formula	symmetry	theory	bulk modulus [GPa]
cubic NiSnGe	F4̄3m	optPBE-vdW	86